Simulation summary

[transition-state theory on HSE06-D3(BJ)//r2SCAN+rVV10] amorphous SiO2 with 4.1 OH/nm², MoCl5 adsorbed on a full inhibitor layer of trimethoxy(phenyl)silane (bound by SiPh(OMe)3 + H* → SiC8H11O2* + CH4O; 2.1 per nm²), less one molecule per cell,, surface cell area 1.45 nm² (remark: not checked against measurements; one patch of a glass that a learned potential made; the reference layer relaxed to a lower form; the slab has a lower form; with estimated vibrations): Arrhenius E_a for molecular desorption at 400 °C = 1.32 eV, log10 of the rate coefficient for molecular desorption in s⁻¹ at 250 °C = 4.8, log10 of the rate coefficient for molecular desorption in s⁻¹ at 400 °C = 7.7, log10 of the rate coefficient for molecular desorption in s⁻¹ at 550 °C = 9.5
[DFT-r2SCAN] Ga2O3 in the amorphous state, O atom (bonded to 3 Ga; 2.68 Å from the defect) at an O vacancy (charge +2; the missing O was bonded to 3 Ga; nearest metals Ga at 2.4 Å, Ga at 2.5 Å, Ga at 2.6 Å, Ga at 3.5 Å and Ga at 3.5 Å) (remark: not checked against measurements; a learned potential made the glass; includes a lasting rearrangement of the glass; without the cell's charged background, about 0.2 eV higher per unit of positive charge; with the core hole its sign may differ): O 1s binding energy shift in the initial-state approximation, relative to the O mean in the pristine film = 0.20 eV, O 1s BE shift (initial state only, same atom, defective minus pristine) = 0.17 eV
[CCSD(T)//ωB97X-D3(BJ)] the gas-phase dissociation GaCl2Br → GaClBr + Cl (remark: not checked against measurements): 0 K bond dissociation energy = 4.12 eV
[DD-r2SCAN] diamond cubic Si (Fd-3m), Cr at a substitutional site (CrSi), lowest-energy configuration for each charge state: trap level E_t − E_v (−/0) = 0.92 eV, pressure coefficient of the (0/-1) transition level relative to the valence band maximum = -3 meV/GPa, pressure dependence of the (0/-1) level depth below E_C, d(E_C − E_T)/dP = -14 meV/GPa
[transition-state theory on rev-vdW-DF2//r2SCAN+rVV10] bare (111) face of copper, MoO2Cl2 adsorbed on a full inhibitor layer of acetic acid (bound by AcOH → C2H3O2* + ½ H2; 6.7 per nm²), surface cell area 1.48 nm², p = 10 Pa (remark: not checked against measurements; with estimated vibrations): log10(equilibrium coverage) of the molecularly adsorbed species at 400 °C, as a fraction of sites and with reactions neglected = -10.1
[DFT-r2SCAN] non-crystalline Ga-Zn oxide of metal composition Ga:Zn = 5:1, Ga atom (with a share of the trapped electrons; neighbours O at 1.90, 1.90 and 1.96 Å; H at 1.86 Å; nearest metal Ga at 2.43 Å; 1.58 Å from the defect) at an O vacancy holding one H (charge -1; as H on metal; the missing O was bonded to 3 Ga; nearest metals Ga at 1.6 Å, Ga at 1.8 Å, Ga at 2.1 Å, Ga at 3.4 Å and Ga at 3.4 Å) (remark: not checked against measurements; a learned potential made the glass; metals trap two of the electrons, and in HSE06 such forms are almost never as stable as charge +1; without the cell's charged background, about 0.2 eV higher per unit of positive charge; with the core hole its sign may differ): Ga 1s binding energy shift in the initial-state approximation, relative to the Ga mean in the pristine film = 0.13 eV, Ga 1s BE shift (initial state only, same atom, defective minus pristine) = -0.11 eV
[HSE06 on r2SCAN geometries] amorphous InGaZnO4 of low density (5.24 g/cm³), O atom (bonded to 1 In and 2 Ga; 2.41 Å from the defect) at an O vacancy (charge 0; the missing O was bonded to 2 In, 1 Ga and 1 Zn; nearest metals Ga at 1.6 Å, Zn at 1.7 Å, In at 2.5 Å, In at 3.2 Å and Ga at 3.8 Å) (remark: such values missed their lab check; a learned potential made the glass): oxygen-17 quadrupolar coupling C_Q = 4.02 MHz
[DFT-r2SCAN] non-crystalline In-Ga oxide of metal composition In:Ga = 1:1, In atom (bonded to 6 O; 3.02 Å from the defect) at interstitial H (charge +1; as a hydroxyl; nearest metals Ga at 2.5 Å, Ga at 2.6 Å, In at 2.7 Å, In at 3.0 Å and In at 3.0 Å) (remark: not checked against measurements; a learned potential made the glass; without the cell's charged background, about 0.2 eV higher per unit of positive charge; with the core hole its sign may differ): In 1s binding energy shift in the initial-state approximation, relative to the In mean in the pristine film = 0.12 eV, In 1s BE shift (initial state only, same atom, defective minus pristine) = 0.43 eV
[PBEsol on r2SCAN+rVV10 geometries] t-HfO2 (101) slab in vacuum (P42/nmc, 5 cation layers), reference cell for hkl: 3.6 × 3.6 × 5.2 Å, O → NH substitutions per face: 4 per 45 Å² (remark: not checked against measurements): total energy of the corresponding bulk phase relative to the bulk m-phase (P21/c) = 134.8 meV per cation
[ωB97M-V/C-PCM//B3LYP-D4] breaking of the silicon–oxygen bond of SiF3-OSiH3, a cluster mimicking SiO2, by the F⁻ anion with the NH4⁺ cation in water, explicit solvation by 3 extra waters, 1 molar etchant in preassociated form, associative channel (remark: this method missed its lab check; no saddle was found, so a constrained structure stands in for it; in ωB97M-V/SMD it lies below a neighboring minimum, so is no barrier from that side): Gibbs free energy of the first transition state (Si-F bond formation) relative to the separated reactants at 25 °C = 30.5 kJ/mol
[LAK] L12 ZrAl3 (Pm-3m) (remark: not checked against measurements): specific Sharvin conductance, (001) plane = 0.768 ×10¹⁵ S/m², specific Sharvin conductance, (110) plane = 0.765 ×10¹⁵ S/m², specific Sharvin conductance, (111) plane = 0.756 ×10¹⁵ S/m², mean ballistic G/A, averaged over all planes = 0.767 ×10¹⁵ S/m²
[PBEsol + defect scattering theory] cubic Mo3Si (Pm-3n), Ni substituting for Mo (NiMo) (remark: not checked against measurements): Δρ_0/c in the dilute limit = 25.5 μΩ cm per at.%